one-shot HSE06 on r²SCAN+rVV10 orbitals and geometries gives a free-standing (001) film of 7 cation layers cut from monoclinic (P21/c) Hf0.5Zr0.5O2 (Hf and Zr in alternate planes, bare) (remark: not checked against measurements) a surface energy per unit area (mean of both faces) of 1.55 J/m^2, a total energy relative to the bulk m-phase (P21/c) of 367.0 meV per cation and an energy of the uncleaved crystal above the bulk monoclinic phase (space group P21/c) of 0.1 meV per cation.
r²SCAN+rVV10 gives an isolated slab with 6 metal-atom layers built from bulk P42/nmc HfO2 in the (110) orientation (indexed on a 3.6 × 3.6 × 5.2 Å cell, with 1 HF taken up on each face per 26 Å² cell) (remark: not checked against measurements; it may have no barrier to the lower form; only metastable) a surface energy per unit area (mean of both faces, relative to the crystal and free HF at 0 K) of 0.69 J/m^2, a ΔE vs. bulk m-phase (P21/c) and free HF at 0 K of 315.2 meV per cation and a relative energy (vs. this slab's lowest-energy structure found) of 201 meV per cation.
r²SCAN on r²SCAN+rVV10 geometries predicts that a free-standing (101) film of 5 cation layers cut from tetragonal (P42/nmc) ZrO2 (indexed on a 3.6 × 3.6 × 5.2 Å cell, with 1 NH3 taken up on each face per 45 Å² cell) (remark: not checked against measurements) has a surface energy per unit area (mean of both faces, relative to the crystal and free NH3 at 0 K) of 0.82 J/m^2, a ΔE vs. bulk m-phase (P21/c) and free NH3 at 0 K of 312.7 meV per cation, an energy of the uncleaved crystal above the bulk monoclinic phase (space group P21/c) of 79.8 meV per cation and an adsorption energy per NH3 relative to the bare film (negative if favorable) of -1.187 eV.